DFT results

- an O vacancy with added N near the interface of SiO2 on the polar faces of 4H-SiC, 0.9 Å into the amorphous SiO2 from interface 1, the Si face, (0001), of 4H-SiC against SiO2: hybrid DFT (HSE06) (remark: one site in one model; its rebonding leaves an atom further out short of a bond; this method missed its lab check) isotropic hyperfine coupling constant A_iso of the 14N nucleus with the most spin density, charge state +2 22.5 MHz
- tantalum hemicarbide (P3̄m1), K diffusion by exchange with a vacancy, at a Ta lattice site with a paired Ta vacancy, rich limits bounded by the pure elements or by spontaneously forming vacancies, no competing compounds included: RPBE on r²SCAN geometries (remark: the same calculation in r2SCAN missed its lab check; diffusion in real samples may be far faster) diffusion activation energy at the equilibrium vacancy concentration under Ta-rich conditions 7.10 eV, diffusion activation energy at the equilibrium vacancy concentration under C-rich conditions 6.11 eV
- aqueous oxidation of the Ge-Si bond of Ge(OH)-Si at a corner of a ten-atom cage cut from silicon and capped with H, as on a (111) face, with Si elsewhere (a cluster model of SiGe) by HO2⁻, microsolvated by 3 additional H2O, c(etchant) = 1 mol/L, oxidation in multiple steps: PBE0-D3(BJ)/SMD//B3LYP-D4 (remark: this method missed its lab check) ΔG of the reactant complex vs. separated reactants (25 °C) 1.4 kJ/mol, G_rel of the 1st TS (forming Si–O bond, 25 °C, zero at separated reactants) 28.5 kJ/mol, Gibbs free energy of the intermediate (bond intact) relative to the separated reactants at 25 °C -1.9 kJ/mol, Gibbs energy of the second transition state relative to the separated reactants (Ge-O forms, Ge-Si breaks and O-O breaks, 25 °C) 27.0 kJ/mol, Gibbs free energy of the product complex relative to the separated reactants at 25 °C -396.6 kJ/mol
- amorphous indium gallium zinc oxide with an atomic ratio of In:Ga:Zn = 1:2:1, Ga atom (with a share of the trapped electrons; neighbours O at 1.85, 1.95 and 1.95 Å; nearest metal Ga at 2.46 Å; 6.24 Å from the defect) at interstitial H (charge -1; as a hydroxyl; nearest metals In at 2.7 Å, In at 2.9 Å, Ga at 3.1 Å, Ga at 3.2 Å and In at 3.2 Å): HSE06 ΔSCF on r²SCAN geometries (remark: not checked against measurements; a learned potential made the glass; metals trap two of the electrons, and in HSE06 such forms are almost never as stable as charge +1; includes a lasting rearrangement of the glass; without the cell's charged background, about 0.2 eV higher per unit of positive charge) core-electron binding energy shift ΔCEBE of Ga 2p from the Ga mean in the defect-free film -0.52 eV
- ruthenium (P6₃/mmc), cleavage along a (0001) plane doped with Fe at Ru sites, iron sheet concentration 3.95/nm², equivalent to 1 in every 4 primitive planar cells, neutral supercell, split at an interlayer distance of 2.13 Å: DFT (r2SCAN) rigid decohesion energy at an opening of 0.25 Å 0.442 J/m^2, rigid decohesion energy at an opening of 0.45 Å 1.122 J/m^2, rigid decohesion energy at an opening of 0.54 Å 1.454 J/m^2, rigid decohesion energy at an opening of 0.65 Å 1.859 J/m^2, rigid decohesion energy at an opening of 0.9 Å 2.724 J/m^2, rigid decohesion energy at an opening of 1.4 Å 4.032 J/m^2
- (0001)-oriented α-Al₂O₃ with a bare surface, band of the Hf-Cl stretch of Cl bonded to Hf (mixed with the motion of the slab's own bonds; 2 modes per cell) at the reacting site before the step HfCl3* → HfCl2* + Cl* (earlier: HfCl4 dissociates at its bond to Cl), in-plane cell area of 1.4 nm²: rev-vdW-DF2 (remark: other bonds also changed, which the equation doesn't show) average length of the stretching bonds 2.327 angstrom
- HfO2 (Pca21), Mg on Hf's site next to Si on Hf's site, charge -1, spin 1/2, about C1 symmetry, nucleus: Hf with 7 O at 2.09 to 2.22 Å, 3.58 Å from the atom with the most spin: r²SCAN on HSE06 geometries (remark: this charge is never the stable one; the electron may be partly the host's own; the isotropic part lacks core polarization) Hf-177 isotropic HFCC -9.06 MHz, ¹⁷⁷Hf anisotropic hyperfine parameter b (A∥ = a + 2b) 0.25 MHz
- cyclo[C(CHCH2)CH(O)CHCHCH] adsorbed on Rh(100): rev-vdW-DF2 nearest-neighbour C_ads–Rh_surf distance 2.11 angstrom, nearest-neighbour O_ads–Rh_surf distance 1.96 angstrom, longest C–C bond in the adsorbed species 1.55 angstrom, C–O bond distance in the adsorbate 1.39 angstrom
- gaseous Ru(SiH2Cl)Cl3: ωB97M-V//ωB97X-D3(BJ) ΔE(triplet → singlet) 11.2 kJ/mol
- amorphous indium gallium zinc oxide with an atomic ratio of In:Ga:Zn = 3:1:1, O atom (bonded to 4 In; 3.47 Å from the defect) at an O vacancy holding one H (charge +1; as H on metal; the missing O was bonded to 2 In and 2 Zn; nearest metals Zn at 1.7 Å, Zn at 1.8 Å, In at 2.5 Å, In at 2.7 Å and Zn at 3.6 Å): HSE06 on r²SCAN geometries (remark: such values missed their lab check; a learned potential made the glass) ¹⁷O NMR quadrupolar coupling parameter C_Q 3.91 MHz
- β-Si₃N₄(0001) (6.0 NH₂, 6.0 NH per nm²) after NH₂ → Cl exchange at 6.0 per nm², one impact of a neutral 25 eV Ar atom, θi = 0°, b = 0.08 Å from H at +0.7 Å and 0.49 Å from N at −0.1 Å relative to the top, T_slab = 0 K: r²SCAN+rVV10 on r²SCAN geometries (remark: not checked against measurements; one trajectory, not a mean) residual energy change ΔE (relaxed slab and departed species at rest minus unperturbed slab and free projectile) 2.03 eV
- amorphous In-Zn oxide (In:Zn = 1:2), O atom (bonded to 1 In and 3 Zn at 1.97 to 2.16 Å) (the lower in coupling of 2 such), defect-free, quenched sample 4: LAK on r²SCAN geometries (remark: such values missed their lab check; a learned potential made the glass) ¹⁷O NMR quadrupolar coupling parameter C_Q -2.43 MHz
- reaction Al(N(CH3)2)(iPr-amd)* → Al(N(CH3)2)* + iPr-amd* on Al/Cu-terminated η2-CuAl(001) (axes b < c < a), iPr-amd: N,N'-diisopropylacetamidinate: rev-vdW-DF2 (remark: this method missed its lab check; the barrier may be too low, as DFT didn't follow the whole path; DFT didn't follow the whole path) ETS − EIS, with the adsorbed reactant as initial state 0.91 eV
- 4H-SiC (P63mc), N on C's site next to a vacancy of C, on the hexagonal site of C and the quasi-cubic site of C, net spin 1 μB at charge 0 and 0 μB at charge -1: HISS (remark: such values missed their lab check) emission linewidth at 0 K for electron capture by the 0 charge state 0.43 eV, emission bandwidth at 0 K for hole capture by a center of charge -1 0.41 eV
- Pd substituting for one Si atom at a depth of 4.6 Å in Si/Ti-terminated C54-TiSi₂(131), axis convention a < b < c: RPBE on rescaled rev-vdW-DF2 geometries (remark: the same calculation in rev-vdW-DF2 missed its lab check on pure metals) substitution energy E_sub (Pd on the Si site, elemental solid reference states) 1.10 eV
- Rh2 cluster adsorbed on clean IrO₂(110), adsorption only, no surface reaction: RPBE (remark: the same calculation in r2SCAN+rVV10 missed its lab check; may include a change of the surface itself; the thin slab distorts) ΔE(upright or heaped − flat-lying) 2.92 eV
- a regular Si-Si bond with added H near the interface of SiO2 on relaxed Si0.25Ge0.75(001), 0.7 Å into the Si0.25Ge0.75 from interface 2: DFT (r2SCAN) (remark: one site in one model; not checked against measurements) energy gain on capture of a free H atom (positive if bound) without change of the charge state 0 1.36 eV, binding energy relative to an isolated H atom (positive if bound) with the Fermi level at the valence band maximum of Si₀.₂₅Ge₀.₇₅ 1.59 eV
- OH-terminated α-cristobalite SiO₂(101) with 4.9 single Si-OH groups per nm², band of the antisymmetric C-H stretch of CH3 bonded to O (2 modes per cell) at the reacting site after the step O-H* + SiMe3(OMe) → O-SiMe2(OMe)* + CH4, in-plane cell area of 1.6 nm²: DFT (PBEsol) (remark: the product may have lower forms) average length of the stretching bonds 1.103 angstrom
- amorphous InGaO_x (In/Ga = 1/2), In atom (bonded to 6 O; 4.00 Å from the defect) at an O vacancy holding one H (charge -1; as H on metal; the missing O was bonded to 1 In and 2 Ga; nearest metals Ga at 1.8 Å, In at 2.1 Å, Ga at 2.4 Å, In at 3.0 Å and Ga at 3.6 Å): LAK on r²SCAN geometries (remark: such values missed their lab check, which had only other elements; a learned potential made the glass; it may ionize in a larger cell; metals trap two of the electrons, and in HSE06 such forms are almost never as stable as charge +1) nuclear quadrupole interaction constant C_Q(¹¹⁵In) -201 MHz
- polar orthorhombic (Pca21) Hf0.5Zr0.5O2 with Ba on 6.25% of the cation sites and compensating vacancies on 3.12% of the O sites, (111) film at 0% biaxial strain, one quasi-random Hf15Zr15Ba2O62 cell, lowest unconstrained path found for polarization reversal in 32 formula units: DFT (PBEsol) (remark: not checked against measurements; the path passes a structure below both polar states) ferroelectric switching barrier 25.3 meV per formula unit
- amorphous form of Ga₂O₃, Ga atom (bonded to 4 O at 1.84 to 1.90 Å), non-defective cell, melt-quench realization 6: LAK on r²SCAN geometries (remark: such values missed their lab check; a learned potential made the glass) ⁷¹Ga C_Q -18.7 MHz
- ferroelectric Pca2_1 HfO₂(001) film sandwiched between W(110) electrodes under short-circuit conditions, 8 cation planes thick, bcc W strained to fit the film, abrupt single-domain model, polarization counted from cubic fluorite, with 1/2 O added and 1/2 H added for each outermost cation at its top interface, polarized toward the top interface: HSE06 band edges on the r²SCAN+rVV10 line-up (remark: this method missed its lab check) electron injection barrier at the electrode from which the polarization points away 2.23 eV, electron Schottky barrier height with polarization pointing toward the interface 2.50 eV, Schottky barrier for holes ΦBp (P away from the contact) 3.90 eV, hole SBH at the interface on the head side of the polarization vector 3.64 eV
- Ta₂AlC (P6₃/mmc), Mn diffusion by exchange with a vacancy, replacing aluminum, with an aluminum-site vacancy as its partner: PBEsol on r²SCAN geometries (remark: the same calculation in r2SCAN missed its lab check) extrinsic diffusion activation energy (fixed vacancy concentration) 0.96 eV
- gas-phase protolysis of Ni(acac)2 by HCOOH to Ni(HCOO)(acac) + Hacac, Hacac: acetylacetone (enol), acac: acetylacetonate: ωB97X-D3(BJ) (remark: a ground state's spin is unsure) Ni–O bond distance (reacting bond, first reactant) 1.93 angstrom, MBO of the reacting Ni–O bond in reactant 1 1.03, Hirshfeld stockholder charge of the first reactant's nickel atom 0.42 e